Simulation summary

| Compound | Space group | System | Theory | Remark | Result |
|---|---|---|---|---|---|
| AuTe2Cl | Cm | (010) surface, t_film = 6.0 Å | r2SCAN meta-GGA | doubtful | density of states N(E) averaged over approximately EF ± 0.2 eV 0.317 states/eV per atom |
| VAl5 | P6322 | (10-10) surface, 12.6 Å film | GGA-PBEsol | - | density of states N(E) averaged over approximately EF ± 0.2 eV 0.514 states/eV per atom; DOS spin polarization near EF -9.20 %; maximum local spin moment 2.075 Bohr magnetons |
| Ba2LaAu | P4mm | (110) surface, t_film = 13.8 Å | GGA-PBEsol | - | density of states N(E) averaged over approximately EF ± 0.2 eV 1.568 states/eV per atom |
| Sc2O | I4_1/amd | - | r²SCAN+D3(BJ)-ATM | - | density of states N(E) averaged over approximately EF ± 0.2 eV 0.574 states/eV per atom |